DFT results

Q: What does DFT (r2SCAN) give for Y₂GaSn in Amm2, orthorhombic?
A: The reflectance at a wavelength of 450 nm is 41 %, the reflectance at a wavelength of 550 nm is 43 %, the reflectance at a wavelength of 633 nm is 42 % and the reflectance at a wavelength of 650 nm is 42 %.

Task: estimate the DFT (r2SCAN) result for Sc₂Zn₅Ga in Cmcm, orthorhombic.
Answer: E_f -0.4 eV/atom

Task: estimate the DFT (r2SCAN) result for LiRaPO4 in P31c.
Answer: density-of-states mass of conduction electrons 0.48 m_0, effective density of states for electrons at T = 300 K 8.4e+18 per cm³, splitting between the lowest and second-lowest conduction bands 1.26 eV, hole effective mass m_p* 2.7 m_0, density of states effective mass of holes 4.5 m_0 and valence-band effective DOS at 300 K 2.4e+20 per cm³

Q: What does DFT (r2SCAN) give for BaB₂Se₆ in Cmce, orthorhombic?
A: The average Bader charge of Ba is 1.54 e, the average Bader charge of B is 0.88 e and the average Bader charge of Se is -0.55 e.

Q: What does r2SCAN+U give for CoRuF₆ in R3̄, rhombohedral?
A: The single-crystal elastic constant C11 is 55.3 GPa, the single-crystal elastic constant C12 is 9.7 GPa, the single-crystal elastic constant C13 is 33.1 GPa, the single-crystal elastic constant C33 is 87.1 GPa, the single-crystal elastic constant C44 is 40.3 GPa and the single-crystal elastic constant C14 is -17.0 GPa.

Task: estimate the DFT (r2SCAN) result for BaPtZn₂ in R3m, rhombohedral.
Answer: Drude plasma energy ħΩ_p 4.73 eV, root-mean-square Fermi velocity 6.09 ×10⁵ m/s, ρ·λ 14.9 ×10⁻¹⁶ Ω m², ħω_p,min 3.27 eV, largest intraband plasma frequency 5.31 eV and ρλ product along the best axis 12.8 ×10⁻¹⁶ Ω m²

Task: estimate the DFT (r2SCAN) result for Sc2Zn2Ga in Cmmm.
Answer: Sc-site V_zz -1.27 ×10²¹ V/m², asymmetry parameter of the electric field gradient at Sc 0.28, magnitude of C_Q(Sc) 6.76 MHz, position of the highest-frequency peak in the scandium NQR spectrum 1.44 MHz, Zn-site V_zz 5.94 ×10²¹ V/m² and asymmetry parameter of the electric field gradient at Zn 0.65

Task: estimate the r2SCAN+U result for CuCoCrF6 in P-31c.
Answer: B/G 4.29, longitudinal sound velocity 4.61 km/s, sound velocity v_T (shear mode) 1.94 km/s, average speed of sound 2.20 km/s, Debye temperature (Θ_D) 287 K and minimal lattice thermal conductivity (k_min) 0.91 W m-1 K-1

Task: estimate the DFT (r2SCAN) result for BaCu4As3 in P4/mmm (remark: metallic, and in good metals electrons carry most of the heat).
Answer: B/G 2.73, longitudinal sound velocity 4.01 km/s, sound velocity v_T (shear mode) 1.99 km/s, average speed of sound 2.23 km/s, Debye temperature (Θ_D) 250 K and minimal lattice thermal conductivity (k_min) 0.63 W m-1 K-1

Q: What does DFT (r2SCAN) give for tin-119 Mössbauer spectra of CuScSnS₃ in Cmcm, orthorhombic?
A: The δ_IS (Sn, rel. to CaSnO₃ or SnO₂) is 4.05 mm/s, the electric quadrupole splitting at the tin nucleus is -0.38 mm/s, the Sn-site V_zz is 4.08 ×10²¹ V/m² and the asymmetry parameter of the electric field gradient at Sn is 0.84.

Task: estimate the r2SCAN+rVV10 result for RbCaYCl₆ in P3̄1c, trigonal.
Answer: energy spacing of the two uppermost valence bands 0.00 eV

Task: estimate the DFT (r2SCAN) result for Rb₃H₆TeO₆Cl₃ in R3̄c, rhombohedral.
Answer: magnitude of C_Q(H) 0.240 MHz, position of the highest-frequency peak in the hydrogen NQR spectrum 0.186 MHz, Te-site V_zz -3.37 ×10²¹ V/m², asymmetry parameter of the electric field gradient at Te 0.00, Cl-site V_zz -2.48 ×10²¹ V/m² and asymmetry parameter of the electric field gradient at Cl 0.31

Q: What does hybrid DFT (HSE06) give for BiGaHfO₅ in C2/c, monoclinic?
A: The theoretical E_gap is 3.1 eV.

Q: What does DFT (r2SCAN) give for V4Mn2Fe3 in P-3m1?
A: The V 3d orbital occupancy per atom is 3.9, the normalized first moment of the occupied V 3d projected density of states about E_F is -2.29 eV, the Mn 3d orbital occupancy per atom is 5.8, the normalized first moment of the occupied Mn 3d projected density of states about E_F is -2.69 eV, the Fe 3d orbital occupancy per atom is 6.7 and the normalized first moment of the occupied Fe 3d projected density of states about E_F is -3.06 eV.

Q: What does r2SCAN+rVV10 give for C₁₂H₁₅Br₃ in P1̄, triclinic?
A: The energy above hull (E_hull) is 81 meV per atom, the cohesive energy (E_coh) is 4.50 eV/atom and the crystal density is 2.13 g/cm³.

Task: estimate the hybrid DFT (HSE06) result for davanite (K₂TiSi₆O₁₅).
Answer: theoretical E_gap 5.3 eV